nickel phosphorus triselenide (NiPSe3) in R-3 / rev-vdW-DF2 (remark: not the ground state) / near-Fermi-level density of states (DOS, window half-width ≈ 0.2 eV) 0.708 states/eV per atom / electron spin polarization in an energy window around EF 7.19 % / highest spin moment of any atom 0.519 μ_B
In3Ga2P2As3 in Cm, Ge-on-P substitution (GeP) (next to 2 Ga and 2 In), site fraction 1/6 / DFT (LDA) (remark: doubtful: it includes the strain energy of another functional's geometry) / substitutional energy 1.16 eV
CrHfCN in Cm, neutral Cr vacancy, 32-atom cell, from the pure elements / MACE-MPA-0 (machine-learned potential) / energy of formation 2.10 eV
Sr4IrO6 in R-3c, Cl-on-O substitution (ClO), 4.17% Cl doping / DFT (r2SCAN) / net spin magnetization integrated over the cell 3 μ_B / highest spin moment of any atom 0.528 μ_B